Computed values

Calculations on Ca_{Ga} in wurtzite GaN (No. 186) (Q = 0, S = 1/2, point group ~Cs) with PBEsol on HSE06 geometries yield a combined contribution of all calcium atoms to the net spin magnetisation of 0.03 electrons, a combined contribution of all gallium atoms to the net spin magnetisation of 0.00 electrons and a combined contribution of all nitrogen atoms to the net spin magnetisation of 0.97 electrons.
Calculations on Ca on Hf's site next to Ti on Hf's site in monoclinic HfO2 (P21/c) (charge -1, spin 1/2, about C1 symmetry) with PBEsol on HSE06 geometries (remark: this charge is never the stable one) yield a combined contribution of all calcium atoms to the net spin magnetisation of 0.01 electrons, a combined contribution of all hafnium atoms to the net spin magnetisation of -0.01 electrons, a combined contribution of all oxygen atoms to the net spin magnetisation of 1.02 electrons and a combined contribution of all titanium atoms to the net spin magnetisation of -0.02 electrons.
With DD-PBE0 on HSE06 geometries, we obtain for Ca on Ga's site next to Hf on Ga's site in β-Ga2O3 (C2/m) (charge +1, spin 1/2, on the Ga site with 6 O at a mean 2.00 Å and the Ga site with 6 O at a mean 2.00 Å, about C1 symmetry) a combined contribution of all calcium atoms to the net spin magnetisation of 0.00 electrons, a combined contribution of all gallium atoms to the net spin magnetisation of -0.01 electrons, a combined contribution of all hafnium atoms to the net spin magnetisation of 0.00 electrons and a combined contribution of all oxygen atoms to the net spin magnetisation of 1.01 electrons.